- Ru (space group P63/mmc), Br migration by the interstitial mechanism, in the slowest direction, along [001]: RPBE + harmonic transition-state theory on rescaled r²SCAN geometries and vibrations (remark: not checked against measurements; the small cell strains the interstitial, raising its energy; the small cell strains the saddle, raising its energy; most of the impurity would be trapped at vacancies, so a measured diffusivity would be lower) log₁₀ D (D in m²/s) at 100 °C -18.3, log₁₀ D (D in m²/s) at 400 °C -12.8, log₁₀ D (D in m²/s) at 800 °C -10.4, diffusion E_a (local Arrhenius slope, 400 °C) 0.90 eV, log10 of the diffusion pre-exponential factor D_0 (m²/s) at 400 °C -6.1
- NiAl (space group #221), interstitial nitrogen (N_{i}) diffusion: r²SCAN+rVV10 + harmonic transition-state theory on rescaled r²SCAN geometries and vibrations (remark: not checked against measurements) log₁₀ D (D in m²/s) at 100 °C -13.3, log₁₀ D (D in m²/s) at 400 °C -10.4, log₁₀ D (D in m²/s) at 800 °C -9.0, diffusion E_a (local Arrhenius slope, 400 °C) 0.48 eV, log10 of the diffusion pre-exponential factor D_0 (m²/s) at 400 °C -6.8
- AuAl2 (space group Fm-3m), F migration by the interstitial mechanism: RPBE + harmonic transition-state theory on rescaled r²SCAN geometries and vibrations (remark: not checked against measurements; the barrier differs much at the rougher settings that chose the path; in at least one functional the barrier is too small to resolve) log₁₀ D (D in m²/s) at 100 °C -7.5, log₁₀ D (D in m²/s) at 400 °C -7.3, log₁₀ D (D in m²/s) at 800 °C -7.2, diffusion E_a (local Arrhenius slope, 400 °C) 0.03 eV, log10 of the diffusion pre-exponential factor D_0 (m²/s) at 400 °C -7.0
- TiSi2 (space group Fddd), H migration by the interstitial mechanism, no tunneling, with a the shortest axis and c the longest, in the slowest direction, along [100]: r²SCAN + harmonic transition-state theory (remark: not checked against measurements) log₁₀ D (D in m²/s) at 100 °C -12.2, log₁₀ D (D in m²/s) at 400 °C -9.7, log₁₀ D (D in m²/s) at 800 °C -8.6, diffusion E_a (local Arrhenius slope, 400 °C) 0.41 eV, log10 of the diffusion pre-exponential factor D_0 (m²/s) at 400 °C -6.6
- TiSi (space group #62), interstitial boron (B_{i}) diffusion, [001] direction, where diffusivity is lowest: RPBE + harmonic transition-state theory on rescaled r²SCAN geometries and vibrations (remark: not checked against measurements; most of the impurity would be trapped at vacancies, so a measured diffusivity would be lower) log₁₀ D (D in m²/s) at 100 °C -31.7, log₁₀ D (D in m²/s) at 400 °C -20.2, log₁₀ D (D in m²/s) at 800 °C -14.9, diffusion E_a (local Arrhenius slope, 400 °C) 1.91 eV, log10 of the diffusion pre-exponential factor D_0 (m²/s) at 400 °C -5.9
- Rh (space group Fm-3m), O migration by the interstitial mechanism: PBEsol + harmonic transition-state theory on rescaled r²SCAN geometries and vibrations (remark: the same calculation in r2SCAN missed its lab check on diffusivities) log₁₀ D (D in m²/s) at 100 °C -27.4, log₁₀ D (D in m²/s) at 400 °C -18.0, log₁₀ D (D in m²/s) at 800 °C -13.6, diffusion E_a (local Arrhenius slope, 400 °C) 1.57 eV, log10 of the diffusion pre-exponential factor D_0 (m²/s) at 400 °C -6.2